Calculated properties

With HSE06, we obtain for hexagonal ZnMoN2 [P63/mmc] (-1.5% biaxial strain in the (10-10) plane) a calculated VBM–CBM gap of 1.0 eV.
Calculations on rhombohedral NiAlO3 [R-3] with PBEsol (remark: without LO-TO splitting) yield a highest optical phonon frequency at Γ of 663 cm-1.